- monoclinic MnAs4 (space group C2/m): r2SCAN shear modulus of elasticity 28.5 GPa, E 69.3 GPa, Poisson's coefficient ν 0.21, mass density 5.54 g/cm³, hydrostatic bulk modulus 36.6 GPa, AU 0.61
- monoclinic ZrAg3F7 (space group Cm): r²SCAN + spin-orbit coupling bandgap (r2SCAN, SOC included) 2.01 eV